First-principles data

Crystal & Case & Functional & Remark & ¹⁷O quadrupolar coupling constant C_Q [MHz] \\
\hline
InGaZnO$_4$ quenched into the amorphous state at 3 K ps⁻¹ & O atom (bonded to 1 In, 1 Ga and 1 Zn; to 1 In, 1 Ga and 2 Zn without the defect; 2.52 Å from the defect) at an O vacancy (charge +2; the missing O was bonded to 1 In, 1 Ga and 2 Zn; nearest metals Ga at 1.9 Å, In at 2.1 Å, Zn at 2.5 Å, Zn at 2.5 Å and In at 3.7 Å) & LAK on r2SCAN geometries & such values missed their lab check; a learned potential made the glass & 2.81 \\